Within PBEsol, TaV3O8 [Cmmm] (+0.8% biaxial strain in the (100) plane) is found to have a largest spin moment on one atom of 1.349 μB, an energy relative to the unstrained cell of 2.268 meV/atom and a mean in-plane stress, positive in tension of 4.635 GPa.
cobalt monosilicide [Pnma, #62] was studied in PBEsol, where its density of states at the Fermi level equals 0.636 states/eV per atom and its energy relative to the Pmmn structure equals -94.99 meV/atom.
Within PBE, Ta5VC6 (tantalum vanadium carbide) [P-3m1, #164] (uniaxial strain ε = +1.5% along [11-20]) is found to have a volume of 11 Å³/atom.
cubic antiperovskite Ba3NAs (uniaxial strain ε = +1% along [111]) was studied in PBE0, where its calculated smallest direct gap equals 0.870 eV.
Within HSE06@PBE, HfSnO4 (hafnium tin oxide) [P2_1/c, #14] (+3% axial strain along [001] at fixed cross-section) is found to have a calculated band gap of 4.1 eV.
Within r²SCAN, Hf2W2AlC3 [P-3m1] (-3% biaxial strain in the (0001) plane) is found to have a volume of 13 Å³/atom.
Within PET-MAD-S 1.6 (machine-learned potential), ordered PtGe0.5Si0.5 [Pmn2_1, #31] (biaxially strained by +0.75% in the (010) plane) is found to have an energy relative to the unstrained cell of 1.094 meV/atom and a mean in-plane stress, positive in tension of 1.396 GPa.
Within r²SCAN, PdPtSe2 (palladium platinum selenide) [P-3m1, #164] is found to have a formation energy of -0.2 eV/atom.